[HSE06 on r²SCAN geometries] amorphous In-Ga oxide (In:Ga = 1:1), O atom (bonded to 3 In and 1 Ga; 3.72 Å from the defect) at interstitial H (charge -1; as a hydroxyl; nearest metals Ga at 2.3 Å, Ga at 2.6 Å, In at 2.6 Å, In at 2.9 Å and Ga at 3.1 Å) (remark: such values missed their lab check; a learned potential made the glass; metals trap two of the electrons, and in HSE06 such forms are almost never as stable as charge +1; includes a lasting rearrangement of the glass): nuclear quadrupole coupling constant C_Q of ¹⁷O = 2.29 MHz
[LAK on r²SCAN geometries] amorphous indium gallium zinc oxide with an atomic ratio of In:Ga:Zn = 3:2:1, O atom (of a hydroxyl; neighbours Ga at 2.04 Å (which has 5 O), In at 2.22 Å (6 O), In at 2.41 Å (6 O); H at 0.972 Å; 0.97 Å from the defect) at interstitial H (charge +1; as a hydroxyl; nearest metals Ga at 2.5 Å, In at 2.6 Å, In at 2.8 Å, In at 3.1 Å and In at 3.3 Å) (remark: such values missed their lab check; a learned potential made the glass): nuclear quadrupole coupling constant C_Q of ¹⁷O = -6.95 MHz, EFG tensor asymmetry = 0.47
[r2SCAN meta-GGA] amorphous indium gallium zinc oxide with an atomic ratio of In:Ga:Zn = 2:3:1, O atom (bonded to 2 In and 1 Ga; 2.55 Å from the defect) at interstitial H (charge -1; as H on metal; nearest metals Ga at 1.9 Å, Ga at 2.0 Å, In at 2.0 Å, Zn at 2.6 Å and In at 3.3 Å) (remark: such values missed their lab check; a learned potential made the glass; usually not the lowest form at this charge): nuclear quadrupole coupling constant C_Q of ¹⁷O = 3.85 MHz, EFG tensor asymmetry = 0.69
[LAK on r²SCAN geometries] a-InGaO (In:Ga = 1:5), O atom (bonded to 3 Ga; 3.14 Å from the defect) at interstitial H (charge -1; as H on metal; nearest metals Ga at 1.6 Å, Ga at 2.3 Å, Ga at 2.4 Å, Ga at 2.8 Å and Ga at 3.0 Å) (remark: such values missed their lab check; a learned potential made the glass; usually not the lowest form at this charge): nuclear quadrupole coupling constant C_Q of ¹⁷O = 4.40 MHz
[HSE06 on r²SCAN geometries] amorphous indium gallium zinc oxide with an atomic ratio of In:Ga:Zn = 3:1:1, O atom (bonded to 3 In and 1 Ga; 3.65 Å from the defect) at an O vacancy (charge 0; the missing O was bonded to 2 In and 2 Zn; nearest metals Zn at 1.5 Å, In at 1.9 Å, In at 2.3 Å, Zn at 2.3 Å and Zn at 3.5 Å) (remark: such values missed their lab check; a learned potential made the glass; it may ionize in a larger cell): nuclear quadrupole coupling constant C_Q of ¹⁷O = -3.93 MHz
[HSE06 on r²SCAN geometries] a-InGaO (In:Ga = 1:2), O atom (bonded to 1 In and 2 Ga at 1.82 to 2.52 Å), defect-free quenched configuration #7 (remark: such values missed their lab check; a learned potential made the glass): nuclear quadrupole coupling constant C_Q of ¹⁷O = -4.74 MHz
[r2SCAN meta-GGA] a-GaZnO (Ga:Zn = 5:1), O atom (bonded to 3 Ga; 2.90 Å from the defect) at an O vacancy with one H 3.9 Å away (charge -1; as H on metal; the missing O was bonded to 2 Ga and 2 Zn; the metals nearest to the vacant site are Ga at 1.4 Å, Ga at 1.7 Å, Ga at 2.1 Å, Ga at 3.0 Å and Ga at 3.6 Å) (remark: such values missed their lab check; a learned potential made the glass; metals trap two of the electrons): nuclear quadrupole coupling constant C_Q of ¹⁷O = 6.54 MHz, EFG tensor asymmetry = 0.05
[HSE06 on r²SCAN geometries] amorphous indium gallium zinc oxide with an atomic ratio of In:Ga:Zn = 5:1:3, O atom (bonded to 1 In, 1 Ga and 2 Zn at 1.86 to 2.37 Å), defect-free quenched configuration #6 (remark: such values missed their lab check; a learned potential made the glass): nuclear quadrupole coupling constant C_Q of ¹⁷O = -3.77 MHz
[HSE06 on r²SCAN geometries] amorphous indium gallium zinc oxide with an atomic ratio of In:Ga:Zn = 1:1:4, O atom (bonded to 1 In, 1 Ga and 2 Zn; 3.22 Å from the defect) at interstitial H (charge -1; as a hydroxyl; nearest metals Zn at 2.5 Å, In at 2.6 Å, Zn at 2.9 Å, In at 2.9 Å and Zn at 3.4 Å) (remark: such values missed their lab check; a learned potential made the glass; metals trap two of the electrons, and in HSE06 such forms are almost never as stable as charge +1; includes a lasting rearrangement of the glass; the sign means little, as η is near 1): nuclear quadrupole coupling constant C_Q of ¹⁷O = -1.99 MHz
[r2SCAN meta-GGA] amorphous In-Ga oxide (In:Ga = 2:1), O atom (bonded to 2 In and 1 Ga; 3.09 Å from the defect) at interstitial H (charge -1; as H on metal; nearest metals In at 1.8 Å, In at 2.0 Å, In at 3.0 Å, In at 3.4 Å and Ga at 3.5 Å) (remark: such values missed their lab check; a learned potential made the glass; usually not the lowest form at this charge; includes a lasting rearrangement of the glass): nuclear quadrupole coupling constant C_Q of ¹⁷O = 5.29 MHz, EFG tensor asymmetry = 0.21
[LAK on r²SCAN geometries] a-GaZnO (Ga:Zn = 1:1), O atom (bonded to 1 Ga and 3 Zn; 3.31 Å from the defect) at interstitial H (charge -1; as a hydroxyl; nearest metals Zn at 2.2 Å, Ga at 2.5 Å, Zn at 2.5 Å, Zn at 2.7 Å and Ga at 3.0 Å) (remark: such values missed their lab check; a learned potential made the glass; metals trap two of the electrons): nuclear quadrupole coupling constant C_Q of ¹⁷O = -2.69 MHz
[LAK on r²SCAN geometries] a-InGaO (In:Ga = 3:1), O atom (bonded to 2 In; to 3 In without the defect; 1.59 Å from the defect) at interstitial H (charge -1; as a hydroxyl; nearest metals In at 2.6 Å, In at 2.6 Å, In at 2.9 Å, In at 3.2 Å and In at 3.5 Å) (remark: such values missed their lab check; a learned potential made the glass; metals trap two of the electrons, and in HSE06 such forms are almost never as stable as charge +1; the sign means little, as η is near 1): nuclear quadrupole coupling constant C_Q of ¹⁷O = 3.01 MHz
[LAK on r²SCAN geometries] amorphous Ga-Zn oxide (Ga:Zn = 1:2), O atom (bonded to 4 Zn; to 1 Ga and 3 Zn without the defect; 2.68 Å from the defect) at an O vacancy (charge +2; the missing O was bonded to 1 Ga and 2 Zn; nearest metals Zn at 1.7 Å, Ga at 2.6 Å, Zn at 3.1 Å, Zn at 3.2 Å and Ga at 3.3 Å) (remark: such values missed their lab check; a learned potential made the glass): nuclear quadrupole coupling constant C_Q of ¹⁷O = 4.56 MHz
[r2SCAN meta-GGA] amorphous Ga2O3, O atom (bonded to 3 Ga; 3.36 Å from the defect) at interstitial H (charge -1; as a hydroxyl; nearest metals Ga at 2.4 Å, Ga at 2.5 Å, Ga at 2.6 Å, Ga at 2.6 Å and Ga at 2.9 Å) (remark: such values missed their lab check; a learned potential made the glass; metals trap two of the electrons; includes a lasting rearrangement of the glass): nuclear quadrupole coupling constant C_Q of ¹⁷O = 4.67 MHz, EFG tensor asymmetry = 0.59
[r2SCAN meta-GGA] a-GaZnO (Ga:Zn = 2:1), O atom (bonded to 3 Ga and 1 Zn; 2.60 Å from the defect) at an O vacancy (charge 0; the missing O was bonded to 2 Ga and 1 Zn; nearest metals Ga at 1.5 Å, Ga at 1.5 Å, Zn at 2.3 Å, Ga at 2.9 Å and Ga at 3.3 Å) (remark: such values missed their lab check; a learned potential made the glass): nuclear quadrupole coupling constant C_Q of ¹⁷O = 4.31 MHz, EFG tensor asymmetry = 0.59
[r2SCAN meta-GGA] amorphous indium gallium zinc oxide with an atomic ratio of In:Ga:Zn = 1:2:1, O atom (bonded to 1 In and 2 Ga; 3.56 Å from the defect) (the lower in coupling of 2 such) at an O vacancy holding two H (charge +2; as one H on metal and a hydroxyl; the missing O was bonded to 1 In, 1 Ga and 1 Zn; nearest metals Zn at 1.9 Å, Ga at 2.1 Å, In at 2.9 Å, Ga at 3.3 Å and Ga at 3.3 Å) (remark: such values missed their lab check; a learned potential made the glass; the sign means little, as η is near 1): nuclear quadrupole coupling constant C_Q of ¹⁷O = 3.74 MHz, EFG tensor asymmetry = 0.98
[r2SCAN meta-GGA] a-InZnO (In:Zn = 1:2), O atom (bonded to 2 In and 2 Zn; 3.58 Å from the defect) at an O vacancy (charge +2; the missing O was bonded to 1 In and 3 Zn; nearest metals Zn at 1.8 Å, In at 2.5 Å, Zn at 2.5 Å, Zn at 2.6 Å and In at 3.3 Å) (remark: such values missed their lab check; a learned potential made the glass; includes a lasting rearrangement of the glass): nuclear quadrupole coupling constant C_Q of ¹⁷O = 2.93 MHz, EFG tensor asymmetry = 0.41
[LAK on r²SCAN geometries] amorphous indium gallium zinc oxide with an atomic ratio of In:Ga:Zn = 1:3:2, O atom (bonded to 2 Ga and 1 Zn; 2.94 Å from the defect) at an O vacancy (charge +2; the missing O was bonded to 1 In and 2 Ga; nearest metals In at 2.2 Å, Ga at 2.4 Å, Ga at 2.8 Å, Ga at 2.9 Å and Zn at 3.0 Å) (remark: such values missed their lab check; a learned potential made the glass): nuclear quadrupole coupling constant C_Q of ¹⁷O = 4.99 MHz
[HSE06 on r²SCAN geometries] amorphous indium gallium zinc oxide with an atomic ratio of In:Ga:Zn = 5:1:6, O atom (bonded to 2 In and 2 Zn; 3.62 Å from the defect) at an O vacancy (charge +2; the missing O was bonded to 2 In and 2 Zn; nearest metals Zn at 2.1 Å, In at 2.2 Å, In at 2.6 Å, Zn at 2.8 Å and Zn at 3.1 Å) (remark: such values missed their lab check; a learned potential made the glass): nuclear quadrupole coupling constant C_Q of ¹⁷O = 2.11 MHz
[HSE06 on r²SCAN geometries] a-InZnO (In:Zn = 2:1), O atom (bonded to 4 Zn; 3.57 Å from the defect) at interstitial H (charge -1; as a hydroxyl; nearest metals Zn at 2.4 Å, Zn at 2.5 Å, Zn at 2.5 Å, Zn at 2.6 Å and In at 3.0 Å) (remark: such values missed their lab check; a learned potential made the glass; it may ionize in a larger cell; metals trap two of the electrons, and in HSE06 such forms are almost never as stable as charge +1): nuclear quadrupole coupling constant C_Q of ¹⁷O = 1.04 MHz
[HSE06 on r²SCAN geometries] a-InZnO (In:Zn = 5:1), O atom (bonded to 4 In; 2.76 Å from the defect) at interstitial H (charge +1; as a hydroxyl; nearest metals Zn at 2.3 Å, Zn at 2.3 Å, In at 2.5 Å, In at 2.6 Å and In at 2.7 Å) (remark: such values missed their lab check; a learned potential made the glass; the sign means little, as η is near 1): nuclear quadrupole coupling constant C_Q of ¹⁷O = -2.68 MHz
[r2SCAN meta-GGA] a-GaZnO (Ga:Zn = 1:5), O atom (bonded to 1 Ga and 3 Zn; 2.94 Å from the defect) at an O vacancy holding two H (charge +2; as one H on metal and a hydroxyl; the missing O was bonded to 4 Zn; nearest metals Zn at 1.9 Å, Zn at 2.0 Å, Zn at 2.4 Å, Zn at 2.7 Å and Zn at 3.5 Å) (remark: such values missed their lab check; a learned potential made the glass): nuclear quadrupole coupling constant C_Q of ¹⁷O = -2.39 MHz, EFG tensor asymmetry = 0.51
[r2SCAN meta-GGA] amorphous indium gallium zinc oxide with an atomic ratio of In:Ga:Zn = 1:1:2, O atom (neighbours Ga at 1.85 Å (which has 4 O), Zn at 1.99 Å (3 O), Zn at 2.07 Å (3 O), Zn at 2.10 Å (4 O); 2.45 Å from the defect) at an O vacancy (charge 0; the missing O was bonded to 1 Ga and 3 Zn; nearest metals Ga at 1.4 Å, Zn at 1.7 Å, Zn at 1.7 Å, Zn at 2.3 Å and Zn at 3.3 Å) (remark: such values missed their lab check; a learned potential made the glass): nuclear quadrupole coupling constant C_Q of ¹⁷O = -2.01 MHz, EFG tensor asymmetry = 0.25
[LAK on r²SCAN geometries] amorphous indium gallium zinc oxide with an atomic ratio of In:Ga:Zn = 1:4:1, O atom (bonded to 2 Ga and 1 Zn; 4.00 Å from the defect) at an O vacancy (charge 0; the missing O was bonded to 1 In, 1 Ga and 1 Zn; nearest metals Ga at 1.5 Å, In at 1.6 Å, Zn at 2.2 Å, Ga at 3.3 Å and Ga at 3.6 Å) (remark: such values missed their lab check; a learned potential made the glass): nuclear quadrupole coupling constant C_Q of ¹⁷O = 4.17 MHz